Calculated properties

We ran r²SCAN+rVV10 on r²SCAN geometries on one impact of a neutral 14.3 eV Xe atom on bare Pt(111) slab (target at 0 K, bombarded at 45° to the normal, line of incidence 1.63 and 1.95 Å from two Pt atoms in the top surface plane, when the incident particle experiences the largest force) (remark: not checked against measurements; one trajectory, not a mean) and found that its potential energy with respect to the substrate at rest and the projectile at infinite separation is 4.64 eV.

We ran ωB97M-V//ωB97X-D3(BJ) on the gas-phase dissociative electron attachment e⁻ + Bi(NMe2) → Bi + NMe2⁻ (remark: not checked against measurements; a ground state's spin is unsure) and found that its thermodynamic threshold (T = 0 K) is 1.09 eV.

When an O atom (bonded to 2 In and 1 Zn; 3.21 Å from the defect) at an O vacancy holding one H (charge +1; as H on metal; the missing O was bonded to 3 In and 1 Zn; nearest metals Zn at 1.8 Å, In at 2.1 Å, In at 2.3 Å, In at 2.6 Å and In at 3.4 Å) in amorphous In-Zn-O with In:Zn = 2:1 is calculated with LAK on r²SCAN geometries (remark: such values missed their lab check; a learned potential made the glass), the C_Q(¹⁷O) is 2.56 MHz.

We ran scalar-relativistic MP2 on an isolated Na⁰–Te⁰ atom pair (zero of energy at infinitely separated atoms, lowest electronic state obtained) (remark: not checked against measurements) and found that its interatomic potential at 0.7 Å is 397.1 eV, its interatomic potential at 0.8 Å is 251.2 eV, its interatomic potential at 0.9 Å is 156.5 eV, its interatomic potential at 1 Å is 98.16 eV, its interatomic potential at 1.1 Å is 62.93 eV and its interatomic potential at 1.2 Å is 41.41 eV.

We ran harmonic transition-state theory on rev-vdW-DF2 on the loss of one Cl ligand from Al(N(CH3)2)Cl2* to form Al(N(CH3)2)Cl* and Cl* on RuAl(100) with Al termination (remark: this method missed its lab check on barriers) and found that its decadic logarithm of the forward rate coefficient in s⁻¹ at 200 °C is 7.4, its decadic logarithm of the forward rate coefficient in s⁻¹ at 300 °C is 8.5, its decadic logarithm of the forward rate coefficient in s⁻¹ at 400 °C is 9.2, its log10 kb (s⁻¹ per site, unit coverages) at 300 °C is 12.0 and its log10 of the reactive uptake coefficient per gas-surface collision at T = 300 °C is 0.0.

When Ge_Si-O_i in β-Si3N4 (P63/m) (charge -1, spin 1/2, about C1 symmetry, nucleus: Si with 1 O at 1.76 Å and 4 N at 1.77 to 1.90 Å, 1.76 Å from the atom with the most spin) is calculated with PBEsol on HSE06 geometries (remark: this charge is never the stable one; the isotropic part lacks core polarization), the ²⁹Si isotropic hyperfine coupling constant is 23.5 MHz and the anisotropic ²⁹Si hyperfine constant b (A∥ = a + 2b) is -0.45 MHz.

We ran PBEsol on HSE06 geometries on F_O in polar orthorhombic HfO2 (Pca21) (charge 0, spin 1/2, on the O site with 3 Hf at a mean 2.10 Å, about C1 symmetry, nucleus: Hf with 7 O at 2.07 to 2.19 Å, 3.3 Å from the atom with the most spin) (remark: this charge is never the stable one; the electron may be partly the host's own) and found that its spin density integrated over the atom's Voronoi cell is 0.082 electrons.

We ran rev-vdW-DF2 on the reaction 3 Ir(CH2CHCH2)3(g) + 10 SiH3Cl(g) → Ir3Si5(s) + 9 CH3CHCH2(g) + 5 SiCl2(g) + 21/2 H2(g) (remark: this method missed its lab check, putting depositions too far uphill) and found that its electronic energy of reaction is -6.03 eV, its Gibbs reaction energy at 200 °C, all gases at 1 bar each is -14.09 eV, its Gibbs reaction energy at 300 °C, all gases at 1 bar each is -15.75 eV and its Gibbs reaction energy at 400 °C, all gases at 1 bar each is -17.40 eV.